[HSE06] SrOsF₆ (R3̄m, No. 166): total magnetic moment per atom = 0.25 Bohr magnetons per atom
[PBEsol] AuPTe (Cm, No. 8), uniaxial [010] strain of +2.4%: maximum distance from Au to its first-shell neighbors = 3.111 Å, mean lateral strain ε_lat = -0.979 %
[vdW-DF] CaZn₃O₄ (Cm, No. 8), P1 configuration, 46% heteroatomic pairs: V/N = 14.1 A^3/atom
[PET-MAD-S 1.6 (machine-learned potential)] In₄AlP₃SbAs (Cm, No. 8), P1 configuration, 67% heteroatomic pairs: E_f = -0.36 eV per atom